Computed values

| Formula | Space group | System | Theory | Electron work function [eV] |
|---|---|---|---|---|
| NdRhSi3 | I4mm | (101) surface, ending in Nd over Si | r2SCAN | 2.30 |
| Ga4LaPd6(0001) surface | P-6m2 | terminated by LaPd3Ga over Pd3Ga3 | r2SCAN | 3.54 |